formula	space group	case	functional	result
EuNi2Sb2	I4/mmm	(001) surface	r2SCAN+rVV10	work function 2.74 eV
Ba2Cd2P2O11Te	P21/c	-	DFT-r2SCAN	formation energy -2.33 eV/atom
TlGaSe2 (thallium gallium diselenide)	I4/mcm	-	r2SCAN+rVV10	formation energy -0.67 eV/atom
SnAg2Se2S	Cmc21	-	DFT-HSE06	theoretical least direct gap 0.88 eV; theoretical band gap with spin-orbit coupling 0.80 eV